Bi2CdRa2 in Ibam, orthorhombic | r2SCAN with spin-orbit coupling | r²SCAN band gap including spin–orbit coupling: 0.06 eV